When the (0001) face of Ti5Si2N8 in P-3m1 (slab: large) is calculated with the study of adsorption in BEEF-vdW (on RPBE's structures), the σ_BEEF-vdW(ΔE_ads(Cl)) is 0.40 eV, the BEEF-vdW uncertainty in the adsorption energy of OH is 0.43 eV and the standard deviation of E_ads(Cl) − E_ads(OH) over the BEEF-vdW ensemble is 0.06 eV.